Ca/Zr co-doped SrTiO3 perovskite (6 Ca replacing Sr and 6 Zr replacing Ti per 8 f.u.), one SQS realization, zero-stress geometry, s.g. P1, a ≤ b ≤ c in pseudocubic notation; DFT-PBEsol (remark: the same calculation in r2SCAN+rVV10 missed its lab check; the perovskite cell's tilts and polarity may come from its cation order; the cell is polar, so this may be a frozen ferroelectric's response; omits the quantum motion that keeps real SrTiO3 non-polar); soft-mode frequency along a 62 cm-1; soft-mode frequency along b 191 cm-1; soft-mode frequency along c 181 cm-1; soft-mode share of the ionic permittivity along a 0.40; soft-mode share of the ionic permittivity along b 0.09; soft-mode share of the ionic permittivity along c 0.08
rock-salt MgO with 4 Zn for Mg in 16 formula units, one quasi-random cell, stress-free, space group Fmm2, pseudocubic axes a ≤ b ≤ c; r2SCAN+rVV10 (remark: this method missed its lab check); soft-mode frequency along a 375 cm-1; soft-mode frequency along b 395 cm-1; soft-mode frequency along c 395 cm-1; soft-mode share of the ionic permittivity along a 0.12; soft-mode share of the ionic permittivity along b 0.28; soft-mode share of the ionic permittivity along c 0.28